With PET-OMat-S (machine-learned potential), we obtain for Hf4ScN4 [I4/m] a VRH shear modulus G of 125.3 GPa, a Young's modulus (Voigt–Reuss–Hill average) of 310.4 GPa, a c11 of 350.0 GPa, a c12 of 122.9 GPa, a c13 of 97.50 GPa and a c33 of 454.5 GPa.
Calculations on Sn3PbSe4 [Cmmm] with PET-OMAD-S (machine-learned potential) yield a VRH shear modulus G of 22.37 GPa, a Young's modulus (Voigt–Reuss–Hill average) of 58.18 GPa, a ν (Hill average) of 0.300, a longitudinal sound velocity v_l (polycrystalline) of 3.394 km s⁻¹, an isotropic aggregate V_S of 1.813 km s⁻¹ and a Debye temperature derived from elastic moduli of 201.5 K.
With MACE-MPA-0 (machine-learned potential), we obtain for GaCd2LiSe4 [I-42m] a VRH shear modulus G of 15.22 GPa, a Young's modulus (Voigt–Reuss–Hill average) of 40.02 GPa, a c11 of 47.79 GPa, a c12 of 27.22 GPa, a c13 of 31.19 GPa and a c33 of 49.27 GPa.
With PET-OMAD-S (machine-learned potential), we obtain for CuLiY2Ba2Se6 [Pm] a VRH shear modulus G of 25.77 GPa, a Young's modulus (Voigt–Reuss–Hill average) of 64.69 GPa, a highest Γ-point phonon frequency of the simulation cell of 383.6 cm-1, an E_mix (ref. BaYCuSe3 and BaYLiSe3, both P21/m) of -3.641 meV atom⁻¹, a ν (Hill average) of 0.255 and a longitudinal sound velocity v_l (polycrystalline) of 3.878 km s⁻¹.
Calculations on Al3Fe4Si [P4/mmm] with PET-OMat-S (machine-learned potential) yield a VRH shear modulus G of 98.49 GPa, a Young's modulus (Voigt–Reuss–Hill average) of 249.7 GPa, a c11 of 264.2 GPa, a c12 of 143.8 GPa, a c13 of 133.4 GPa and a c33 of 261.9 GPa.
Calculations on Al5Ag2Ni [R3m] with EAM (force field) yield a VRH shear modulus G of 32.37 GPa, a Young's modulus (Voigt–Reuss–Hill average) of 87.62 GPa, a c11 of 157.8 GPa, a c12 of 83.28 GPa, a c13 of 72.02 GPa and a c33 of 132.4 GPa.
With PET-OMat-S (machine-learned potential), we obtain for Ag6Ti2ZrHf3 [Cmm2] a VRH shear modulus G of 46.86 GPa, a Young's modulus (Voigt–Reuss–Hill average) of 122.9 GPa, a highest Γ-point phonon frequency of the simulation cell of 229.6 cm-1, an E_mix (ref. HfZrAg2 and HfTiAg2, both P4mm) of 7.018 meV atom⁻¹, a ν (Hill average) of 0.311 and a longitudinal sound velocity v_l (polycrystalline) of 4.137 km s⁻¹.
Calculations on Mo3CsTe3 [P6_3/m] with DFT (PBEsol) yield a VRH shear modulus G of 15.51 GPa, a Young's modulus (Voigt–Reuss–Hill average) of 39.09 GPa, a c11 of 29.63 GPa, a c12 of 14.26 GPa, a c13 of 10.20 GPa and a c33 of 169.9 GPa.
With SevenNet-l3i5 (machine-learned potential), we obtain for NiCo2Nb [R-3m] a VRH shear modulus G of 54.13 GPa, a Young's modulus (Voigt–Reuss–Hill average) of 149.4 GPa, a c11 of 292.2 GPa, a c12 of 187.6 GPa, a c13 of 156.3 GPa and a c33 of 293.1 GPa.
With MACE-MPA-0 (machine-learned potential), we obtain for PdNi2Co3FeMn [P-1] a VRH shear modulus G of 89.06 GPa, a Young's modulus (Voigt–Reuss–Hill average) of 229.3 GPa, a highest Γ-point phonon frequency of the simulation cell of 275.9 cm-1, an E_mix (ref. MnFeCo3Ni3 and MnFeCo3Pd3, both C2/m) of 27.09 meV atom⁻¹, a ν (Hill average) of 0.287 and a longitudinal sound velocity v_l (polycrystalline) of 5.806 km s⁻¹.
With PET-OMat-S (machine-learned potential), we obtain for GaZr3Hf3Sb2 [P-62m] a VRH shear modulus G of 61.53 GPa, a Young's modulus (Voigt–Reuss–Hill average) of 156.5 GPa, a c11 of 202.8 GPa, a c12 of 81.40 GPa, a c13 of 75.04 GPa and a c33 of 166.5 GPa.
With PET-OMAD-S (machine-learned potential), we obtain for Pt2CuIn4 [R-3m] a VRH shear modulus G of 17.88 GPa, a Young's modulus (Voigt–Reuss–Hill average) of 50.38 GPa, a c11 of 102.7 GPa, a c12 of 85.35 GPa, a c13 of 78.51 GPa and a c33 of 150.1 GPa.
With PET-OMat-S (machine-learned potential), we obtain for Ru6Cu2Ni [Immm] a VRH shear modulus G of 115.1 GPa, a Young's modulus (Voigt–Reuss–Hill average) of 296.3 GPa, a highest Γ-point phonon frequency of the simulation cell of 242.6 cm-1, an E_mix (ref. NiCu8 and NiRu8, both I4/mmm) of 55.02 meV atom⁻¹, a ν (Hill average) of 0.288 and a longitudinal sound velocity v_l (polycrystalline) of 5.880 km s⁻¹.
Calculations on TiVC [R3m] with PET-OMAD-S (machine-learned potential) yield a VRH shear modulus G of 48.65 GPa, a Young's modulus (Voigt–Reuss–Hill average) of 133.6 GPa, a c11 of 320.5 GPa, a c12 of 108.5 GPa, a c13 of 120.2 GPa and a c33 of 245.8 GPa.
With hybrid DFT (HSE06), we obtain for AlIn2GaP3Sb [Pm] a VRH shear modulus G of 38.26 GPa, a Young's modulus (Voigt–Reuss–Hill average) of 96.87 GPa, an E_mix (ref. In3GaP3Sb and Al3GaP3Sb, both Amm2) of 5.445 meV atom⁻¹, a ν (Hill average) of 0.266, an estimated Vickers hardness (empirical correlation) of 5.777 GPa and a longitudinal sound velocity v_l (polycrystalline) of 5.174 km s⁻¹.
Calculations on ordered ScSn2.5Ge0.5 [Amm2] with PET-MAD-S 1.6 (machine-learned potential) yield a VRH shear modulus G of 21.45 GPa, a Young's modulus (Voigt–Reuss–Hill average) of 57.32 GPa, a highest Γ-point phonon frequency of the simulation cell of 223.0 cm-1, a ν (Hill average) of 0.336, a longitudinal sound velocity v_l (polycrystalline) of 3.673 km s⁻¹ and an isotropic aggregate V_S of 1.824 km s⁻¹.